According to DFT (r2SCAN), YAsS [P4/nmm, #129] has a width of hyperbolic range of 0.93 eV and a mean interband ε2 from 800 to 2500 nm of 6.2.
At the DFT (r2SCAN) level, BaAu3In4 [P4/mmm, #123] shows a width of hyperbolic range of 0.00 eV and a mean interband ε2 from 800 to 2500 nm of 36.
According to DFT (r2SCAN), ZrCu4Zn8 [I4/mmm, #139] has a width of hyperbolic range of 0.00 eV and a mean interband ε2 from 800 to 2500 nm of 57.
According to DFT (r2SCAN), Ba2AuZn3In4 [P-4m2, #115] has a width of hyperbolic range of 0.00 eV and a mean interband ε2 from 800 to 2500 nm of 28.
At the DFT (r2SCAN) level, LaCuAu3 [Cmcm, #63] shows a width of hyperbolic range of 0.00 eV and a mean interband ε2 from 800 to 2500 nm of 41.
At the DFT (r2SCAN) level, MgIrGe [P-62m, #189] shows a width of hyperbolic range of 0.00 eV and a mean interband ε2 from 800 to 2500 nm of 19.
According to DFT (r2SCAN), SrMg6Ga4 [P-6m2, #187] has a width of hyperbolic range of 0.00 eV and a mean interband ε2 from 800 to 2500 nm of 50.
At the DFT (r2SCAN) level, Sr2Ir3ZnSn4 [P-4m2, #115] shows a width of hyperbolic range of 0.00 eV and a mean interband ε2 from 800 to 2500 nm of 39.
According to DFT (r2SCAN), CuAg2Zn8 [C2/m, #12] has a width of hyperbolic range of 0.00 eV and a mean interband ε2 from 800 to 2500 nm of 41.
According to DFT (r2SCAN), Ni2AuTe3 [P-3m1, #164] has a width of hyperbolic range of 0.00 eV and a mean interband ε2 from 800 to 2500 nm of 40.
According to DFT (r2SCAN), SrPdGe2 [Cmcm, #63] has a width of hyperbolic range of 0.00 eV and a mean interband ε2 from 800 to 2500 nm of 23.
According to DFT (r2SCAN), ScPd2AuZn2 [P-3m1] has a width of hyperbolic range of 0.00 eV and a mean interband ε2 from 800 to 2500 nm of 28.
According to DFT (r2SCAN), SrMgIn4 [Immm, #71] has a width of hyperbolic range of 0.00 eV and a mean interband ε2 from 800 to 2500 nm of 34.
At the DFT (r2SCAN) level, Mg2Zn [Pnma, #62] shows a width of hyperbolic range of 0.00 eV and a mean interband ε2 from 800 to 2500 nm of 69.
At the DFT (r2SCAN) level, Hf2ZrSb [Cmcm] shows a width of hyperbolic range of 0.00 eV and a mean interband ε2 from 800 to 2500 nm of 32.
According to DFT (r2SCAN), Y2Ni4AuGe3 [P-4m2, #115] has a width of hyperbolic range of 0.00 eV and a mean interband ε2 from 800 to 2500 nm of 30.
According to DFT (r2SCAN), La2Au3Ge [Pmm2, #25] has a width of hyperbolic range of 0.00 eV and a mean interband ε2 from 800 to 2500 nm of 31.
According to DFT (r2SCAN), Y2Pt5Cu2Ga [P4/mbm, #127] has a width of hyperbolic range of 0.00 eV and a mean interband ε2 from 800 to 2500 nm of 53.
According to DFT (r2SCAN), SrLa2Ru [P-3m1, #164] has a width of hyperbolic range of 0.00 eV and a mean interband ε2 from 800 to 2500 nm of 27.
According to DFT (r2SCAN), Sr2Mg5Zn5 [Pmmm, #47] has a width of hyperbolic range of 0.00 eV and a mean interband ε2 from 800 to 2500 nm of 26.
According to DFT (r2SCAN), RhPd3Sb2 [Ibam] has a width of hyperbolic range of 0.00 eV and a mean interband ε2 from 800 to 2500 nm of 35.
At the DFT (r2SCAN) level, PtAu3 [C2/m, #12] shows a width of hyperbolic range of 0.00 eV and a mean interband ε2 from 800 to 2500 nm of 22.
At the DFT (r2SCAN) level, Ca2Pd3Sb4 [I4/mmm] shows a width of hyperbolic range of 0.00 eV and a mean interband ε2 from 800 to 2500 nm of 37.
According to DFT (r2SCAN), BaIr3Si2 [P6/mmm] has a width of hyperbolic range of 0.00 eV and a mean interband ε2 from 800 to 2500 nm of 33.
At the DFT (r2SCAN) level, In8Ga2Sn [C2/m] shows a width of hyperbolic range of 0.00 eV and a mean interband ε2 from 800 to 2500 nm of 93.
At the DFT (r2SCAN) level, SrMg9Al3 [C2/m] shows a width of hyperbolic range of 0.00 eV and a mean interband ε2 from 800 to 2500 nm of 72.
According to DFT (r2SCAN), TaFe9Al2 [P4/mmm, #123] has a width of hyperbolic range of 0.00 eV and a mean interband ε2 from 800 to 2500 nm of 49.
At the DFT (r2SCAN) level, YMgAl [P-62m, #189] shows a width of hyperbolic range of 0.00 eV and a mean interband ε2 from 800 to 2500 nm of 42.
According to DFT (r2SCAN), Y3Ga4Al7 [C2/m, #12] has a width of hyperbolic range of 0.00 eV and a mean interband ε2 from 800 to 2500 nm of 60.
According to DFT (r2SCAN), WMo5Rh6 [Cmmm, #65] has a width of hyperbolic range of 0.00 eV and a mean interband ε2 from 800 to 2500 nm of 39.
According to DFT (r2SCAN), AgGaAl4 [P21/m] has a width of hyperbolic range of 0.00 eV and a mean interband ε2 from 800 to 2500 nm of 94.
According to DFT (r2SCAN), La2Cu2Al3 [C2/m] has a width of hyperbolic range of 0.00 eV and a mean interband ε2 from 800 to 2500 nm of 39.